Crystal & Symmetry & Method & Result \\
\hline
RhYAs & P-62m, No. 189 & r²SCAN & As 4p electron count per atom (filled states) 3.7; As 4p-band center vs. E_F (occupied states) -4.15 eV \\
Hf2ON2 & P1, No. 1 & r²SCAN & Hf 5d electron count per atom (filled states) 1.9; DOS-weighted average of E − E_VBM over occupied Hf 5d states -3.32 eV; O 2p electron count per atom (filled states) 5.0; DOS-weighted average of E − E_VBM over occupied O 2p states -4.08 eV; N 2p electron count per atom (filled states) 4.2; DOS-weighted average of E − E_VBM over occupied N 2p states -2.17 eV \\
Ga12RhY4 & Im-3m, No. 229 & r²SCAN & Y 4d electron count per atom (filled states) 2.3; Y 4d-band center vs. E_F (occupied states) -2.63 eV; Rh 4d electron count per atom (filled states) 8.3; Rh 4d-band center vs. E_F (occupied states) -2.68 eV; Ga 4s electron count per atom (filled states) 1.1; Ga 4s-band center vs. E_F (occupied states) -6.30 eV \\
C5H12N8O8 & I-4 & r2SCAN+rVV10 & N 2p electron count per atom (filled states) 2.6; DOS-weighted average of E − E_VBM over occupied N 2p states -5.87 eV \\
Cu3LaSr & Cmcm, No. 63 & r²SCAN & La 5d electron count per atom (filled states) 2.4; La 5d-band center vs. E_F (occupied states) -2.27 eV; La 4f electron count per atom (filled states) 0.2; La 4f-band center vs. E_F (occupied states) -1.96 eV; Cu 3d electron count per atom (filled states) 9.8; Cu 3d-band center vs. E_F (occupied states) -3.13 eV \\
Ga8Rh3La3 & C2/m, No. 12 & r²SCAN & Ga 4s electron count per atom (filled states) 1.1; Ga 4s-band center vs. E_F (occupied states) -6.44 eV; Ga 4p electron count per atom (filled states) 2.0; Ga 4p-band center vs. E_F (occupied states) -3.02 eV \\
NaKCs2Se2 & Ibam, No. 72 & r2SCAN+rVV10 & Cs 5p electron count per atom (filled states) 6.0; DOS-weighted average of E − E_VBM over occupied Cs 5p states -8.37 eV; K 3p electron count per atom (filled states) 6.0; DOS-weighted average of E − E_VBM over occupied K 3p states -13.37 eV; Se 4p electron count per atom (filled states) 5.4; DOS-weighted average of E − E_VBM over occupied Se 4p states -0.43 eV \\
C24H28B2N16O2Sr & P-1, No. 2 & r2SCAN+rVV10 & N 2p electron count per atom (filled states) 3.6; DOS-weighted average of E − E_VBM over occupied N 2p states -4.48 eV; H 1s electron count per atom (filled states) 0.7; DOS-weighted average of E − E_VBM over occupied H 1s states -6.50 eV \\
Ta4GeP & P4/mcc, No. 124 & r²SCAN & Ta 5d electron count per atom (filled states) 4.1; Ta 5d-band center vs. E_F (occupied states) -2.80 eV; Ge 4s electron count per atom (filled states) 1.2; Ge 4s-band center vs. E_F (occupied states) -10.41 eV; Ge 4p electron count per atom (filled states) 3.0; Ge 4p-band center vs. E_F (occupied states) -4.70 eV \\
Rh6B3As & P21/m, No. 11 & r²SCAN & Rh 4d electron count per atom (filled states) 8.2; Rh 4d-band center vs. E_F (occupied states) -2.96 eV; B 2p electron count per atom (filled states) 2.3; B 2p-band center vs. E_F (occupied states) -4.50 eV; As 4s electron count per atom (filled states) 1.6; As 4s-band center vs. E_F (occupied states) -12.46 eV \\
ZnLaAsO & R-3m, No. 166 & r²SCAN & La 5d electron count per atom (filled states) 1.4; DOS-weighted average of E − E_VBM over occupied La 5d states -4.07 eV; La 4f electron count per atom (filled states) 0.2; DOS-weighted average of E − E_VBM over occupied La 4f states -3.03 eV; Zn 3d electron count per atom (filled states) 10; DOS-weighted average of E − E_VBM over occupied Zn 3d states -7.25 eV \\
Co2Y2O7 & R-3, No. 148 & r2SCAN+U & Y 4d electron count per atom (filled states) 1.1; DOS-weighted average of E − E_VBM over occupied Y 4d states -3.01 eV; Co 3d electron count per atom (filled states) 6.9; DOS-weighted average of E − E_VBM over occupied Co 3d states -3.32 eV; O 2p electron count per atom (filled states) 4.9; DOS-weighted average of E − E_VBM over occupied O 2p states -2.49 eV \\
NpPb2TlCl8 & P2/m, No. 10 & r2SCAN+U & Np 6d electron count per atom (filled states) 1.6; Np 5f electron count per atom (filled states) 4.2; DOS-weighted average of E − E_VBM over occupied Np 5f states -0.31 eV; Cl 3p electron count per atom (filled states) 5.4; DOS-weighted average of E − E_VBM over occupied Cl 3p states -3.02 eV \\
Ga4Ir2NiSr & R-3m, No. 166 & r²SCAN & Ni 3d electron count per atom (filled states) 8.9; Ni 3d-band center vs. E_F (occupied states) -2.07 eV; Ir 5d electron count per atom (filled states) 8.1; Ir 5d-band center vs. E_F (occupied states) -2.96 eV; Ga 4s electron count per atom (filled states) 1.2; Ga 4s-band center vs. E_F (occupied states) -7.03 eV \\
KMgSbTe3 & P21/m & r2SCAN+rVV10 & K 3p electron count per atom (filled states) 6.0; DOS-weighted average of E − E_VBM over occupied K 3p states -14.08 eV; Sb 5s electron count per atom (filled states) 1.9; DOS-weighted average of E − E_VBM over occupied Sb 5s states -8.37 eV; Sb 5p electron count per atom (filled states) 2.7; Te 5s electron count per atom (filled states) 1.9 \\
AgScSnSe3 & Pnma & r2SCAN+rVV10 & Ag 4d electron count per atom (filled states) 9.8; DOS-weighted average of E − E_VBM over occupied Ag 4d states -4.06 eV; Sc 3d electron count per atom (filled states) 1.6; Sn 5s electron count per atom (filled states) 1.7; DOS-weighted average of E − E_VBM over occupied Sn 5s states -6.25 eV; Sn 5p electron count per atom (filled states) 2.0 \\
AlMn2Si & I4/mmm, No. 139 & r²SCAN & Mn 3d electron count per atom (filled states) 5.9; Mn 3d-band center vs. E_F (occupied states) -2.50 eV; Al 3p electron count per atom (filled states) 2.4; Al 3p-band center vs. E_F (occupied states) -4.66 eV; Si 3p electron count per atom (filled states) 3.1; Si 3p-band center vs. E_F (occupied states) -4.48 eV \\
Gd3CmZr4O14 & R-3m, No. 166 & r²SCAN & occupation number n_5f per Cm atom 7.1; centre of the filled Cm 5f band with respect to the valence band maximum -1.04 eV; Zr 4d electron count per atom (filled states) 1.7; DOS-weighted average of E − E_VBM over occupied Zr 4d states -3.77 eV; O 2p electron count per atom (filled states) 4.9; DOS-weighted average of E − E_VBM over occupied O 2p states -2.69 eV \\
Sn4In4Sr3 & Immm, No. 71 & r²SCAN & Sn 5p electron count per atom (filled states) 3.1; Sn 5p-band center vs. E_F (occupied states) -2.53 eV \\
Zr2CrS4 & C2/m, No. 12 & r²SCAN & Cr 3d electron count per atom (filled states) 4.8; Cr 3d-band center vs. E_F (occupied states) -2.44 eV; Zr 4d electron count per atom (filled states) 2.9; S 3p electron count per atom (filled states) 4.6; S 3p-band center vs. E_F (occupied states) -4.56 eV \\
RhY2CaO6 & P21/c, No. 14 & r²SCAN & Y 4d electron count per atom (filled states) 1.2; DOS-weighted average of E − E_VBM over occupied Y 4d states -3.70 eV; Rh 4d electron count per atom (filled states) 6.9; DOS-weighted average of E − E_VBM over occupied Rh 4d states -3.43 eV; O 2p electron count per atom (filled states) 5.0; DOS-weighted average of E − E_VBM over occupied O 2p states -3.24 eV \\
Bi2TbO4I & P4/mmm, No. 123 & r²SCAN & O 2p electron count per atom (filled states) 5.0; DOS-weighted average of E − E_VBM over occupied O 2p states -2.70 eV; I 5p electron count per atom (filled states) 5.5; DOS-weighted average of E − E_VBM over occupied I 5p states -1.48 eV \\
SnHfPd2 & Pmmn, No. 59 & r²SCAN & Sn 5p electron count per atom (filled states) 3.0; Sn 5p-band center vs. E_F (occupied states) -3.65 eV \\
NiSrGe & C2/m, No. 12 & r²SCAN & Ni 3d electron count per atom (filled states) 9.0; Ni 3d-band center vs. E_F (occupied states) -2.03 eV; Ge 4s electron count per atom (filled states) 1.6; Ge 4s-band center vs. E_F (occupied states) -8.72 eV; Ge 4p electron count per atom (filled states) 3.6; Ge 4p-band center vs. E_F (occupied states) -2.59 eV \\